* alpha-Al2O3, complex of F at the O position and Ga at the Al position, charge 0, spin 1/2, about C1 symmetry, nucleus: O with 3 Al at 1.82 to 1.94 Å and 1 Ga at 2.21 Å, 2.21 Å from the atom with the most spin: DD-PBE0 on HSE06 geometries (remark: this charge is never the stable one) isotropic ¹⁷O hyperfine coupling a -57.1 MHz, axial ¹⁷O hyperfine coupling b (A∥ = a + 2b) -8.14 MHz, quadrupole coupling eQVzz/h of ¹⁷O 2.55 MHz, net spin on the atom (in its Voronoi cell) 0.054 electrons
* baddeleyite-type HfO2, Lu at the Hf position, charge 0, spin 1/2, about C1 symmetry, nucleus: O with 3 Hf at 2.04 to 2.20 Å, 2.69 Å from the atom with the most spin: PBEsol on HSE06 geometries (remark: a lower, rearranged state exists) isotropic ¹⁷O hyperfine coupling a -6.66 MHz, axial ¹⁷O hyperfine coupling b (A∥ = a + 2b) -12.4 MHz, quadrupole coupling eQVzz/h of ¹⁷O -1.52 MHz, net spin on the atom (in its Voronoi cell) 0.079 electrons